formula & symmetry & method & result \\
\hline
orthorhombic Al1 As4 In5 Sb2 & Pmm2, #25 & M11 & theoretical smallest direct gap 4.349 eV \\
AgCu2 & Cmcm & EAM (force field) & bulk modulus 125 GPa \\